First-principles data

orthorhombic La2Pt3Ge in Pmm2, #25 | DFT (r2SCAN) | interband contribution to ε2 at 3 eV: 13 | interband contribution to ε2 at 5 eV: 7.8
IrPd2Sb6 in P-31m | DFT (r2SCAN) | interband contribution to ε2 at 0.5 eV: 45 | interband contribution to ε2 at 0.75 eV: 28 | interband contribution to ε2 at 1 eV: 24 | interband contribution to ε2 at 1.25 eV: 26 | interband contribution to ε2 at 1.5 eV: 37 | interband contribution to ε2 at 2 eV: 34
Ba3Pt2As4 in C2/m | r2SCAN+rVV10 | interband contribution to ε2 at 3 eV: 9.9 | interband contribution to ε2 at 5 eV: 5.9
CaHfRh4Si4 in P4/mmm | DFT (r2SCAN) | interband contribution to ε2 at 3 eV: 12 | interband contribution to ε2 at 5 eV: 7.5
monoclinic Zn3Ga7 in C2/m, #12 | DFT (r2SCAN) | interband contribution to ε2 at 0.5 eV: 162 | interband contribution to ε2 at 0.75 eV: 84 | interband contribution to ε2 at 1 eV: 42 | interband contribution to ε2 at 1.25 eV: 30 | interband contribution to ε2 at 1.5 eV: 28 | interband contribution to ε2 at 2 eV: 21
orthorhombic CaAuGe in Pnma, #62 | DFT (r2SCAN) | interband contribution to ε2 at 3 eV: 16 | interband contribution to ε2 at 5 eV: 6.4
orthorhombic AgZn in Cmmm, #65 | DFT (r2SCAN) | interband contribution to ε2 at 0.5 eV: 22 | interband contribution to ε2 at 0.75 eV: 8.7 | interband contribution to ε2 at 1 eV: 4.5 | interband contribution to ε2 at 1.25 eV: 4.9 | interband contribution to ε2 at 1.5 eV: 4.3 | interband contribution to ε2 at 2 eV: 8.1
RhPd2Ga3 in P4/mmm | DFT (r2SCAN) | interband contribution to ε2 at 0.5 eV: 56 | interband contribution to ε2 at 0.75 eV: 38 | interband contribution to ε2 at 1 eV: 35 | interband contribution to ε2 at 1.25 eV: 23 | interband contribution to ε2 at 1.5 eV: 14 | interband contribution to ε2 at 2 eV: 10
cubic VFeNiGa in F-43m, #216 | DFT (r2SCAN) | interband contribution to ε2 at 3 eV: 17 | interband contribution to ε2 at 5 eV: 7.6
orthorhombic Au2GaSn in Pmmn, #59 | DFT (r2SCAN) | interband contribution to ε2 at 3 eV: 9.2 | interband contribution to ε2 at 5 eV: 3.8
monoclinic Sc6Ge2SbTe3 in C2/m, #12 | DFT (r2SCAN) | interband contribution to ε2 at 3 eV: 12 | interband contribution to ε2 at 5 eV: 7.8
trigonal Li2Sr3Tl in P-3m1, #164 | DFT (r2SCAN) | interband contribution to ε2 at 3 eV: 3.8 | interband contribution to ε2 at 5 eV: 1.8
Zr3Mn2Pd in P4/mmm | DFT (r2SCAN) | interband contribution to ε2 at 3 eV: 10 | interband contribution to ε2 at 5 eV: 9.2
monoclinic Ni3IrSb8 in P2/m, #10 | DFT (r2SCAN) | interband contribution to ε2 at 3 eV: 21 | interband contribution to ε2 at 5 eV: 8.4
orthorhombic Nb3W2B6 in Cmmm, #65 | DFT (r2SCAN) | interband contribution to ε2 at 0.5 eV: 97 | interband contribution to ε2 at 0.75 eV: 72 | interband contribution to ε2 at 1 eV: 50 | interband contribution to ε2 at 1.25 eV: 34 | interband contribution to ε2 at 1.5 eV: 24 | interband contribution to ε2 at 2 eV: 16
trigonal CoGa2Se4 in P-3m1, #164 | r2SCAN+rVV10 | interband contribution to ε2 at 0.5 eV: 2.7 | interband contribution to ε2 at 0.75 eV: 0.97 | interband contribution to ε2 at 1 eV: 2.1 | interband contribution to ε2 at 1.25 eV: 1.6 | interband contribution to ε2 at 1.5 eV: 3.2 | interband contribution to ε2 at 2 eV: 3.4
BaAg4Al4 in P42/nmc | DFT (r2SCAN) | interband contribution to ε2 at 0.5 eV: 88 | interband contribution to ε2 at 0.75 eV: 54 | interband contribution to ε2 at 1 eV: 28 | interband contribution to ε2 at 1.25 eV: 21 | interband contribution to ε2 at 1.5 eV: 21 | interband contribution to ε2 at 2 eV: 24
tetragonal Sr2ScPt4Si3 in P-4m2, #115 | DFT (r2SCAN) | interband contribution to ε2 at 0.5 eV: 72 | interband contribution to ε2 at 0.75 eV: 44 | interband contribution to ε2 at 1 eV: 31 | interband contribution to ε2 at 1.25 eV: 26 | interband contribution to ε2 at 1.5 eV: 19 | interband contribution to ε2 at 2 eV: 9.0
monoclinic NiAuZn4 in C2/m, #12 | DFT (r2SCAN) | interband contribution to ε2 at 0.5 eV: 67 | interband contribution to ε2 at 0.75 eV: 39 | interband contribution to ε2 at 1 eV: 22 | interband contribution to ε2 at 1.25 eV: 14 | interband contribution to ε2 at 1.5 eV: 12 | interband contribution to ε2 at 2 eV: 18
WC-type NbN in P-6m2 | DFT (r2SCAN) | interband contribution to ε2 at 0.5 eV: 7.9 | interband contribution to ε2 at 0.75 eV: 7.6 | interband contribution to ε2 at 1 eV: 6.7 | interband contribution to ε2 at 1.25 eV: 6.6 | interband contribution to ε2 at 1.5 eV: 8.2 | interband contribution to ε2 at 2 eV: 11
TiNb3In in C2/m | DFT (r2SCAN) | interband contribution to ε2 at 0.5 eV: 90 | interband contribution to ε2 at 0.75 eV: 65 | interband contribution to ε2 at 1 eV: 47 | interband contribution to ε2 at 1.25 eV: 39 | interband contribution to ε2 at 1.5 eV: 35 | interband contribution to ε2 at 2 eV: 27
Mg2Cu in Fddd | DFT (r2SCAN) | interband contribution to ε2 at 0.5 eV: 151 | interband contribution to ε2 at 0.75 eV: 91 | interband contribution to ε2 at 1 eV: 56 | interband contribution to ε2 at 1.25 eV: 52 | interband contribution to ε2 at 1.5 eV: 33 | interband contribution to ε2 at 2 eV: 11
tetragonal La2Pd4GeAs3 in P-4m2, #115 | DFT (r2SCAN) | interband contribution to ε2 at 0.5 eV: 54 | interband contribution to ε2 at 0.75 eV: 40 | interband contribution to ε2 at 1 eV: 30 | interband contribution to ε2 at 1.25 eV: 18 | interband contribution to ε2 at 1.5 eV: 14 | interband contribution to ε2 at 2 eV: 14
orthorhombic MgIr5Zn6 in Immm, #71 | DFT (r2SCAN) | interband contribution to ε2 at 0.5 eV: 54 | interband contribution to ε2 at 0.75 eV: 31 | interband contribution to ε2 at 1 eV: 30 | interband contribution to ε2 at 1.25 eV: 30 | interband contribution to ε2 at 1.5 eV: 26 | interband contribution to ε2 at 2 eV: 22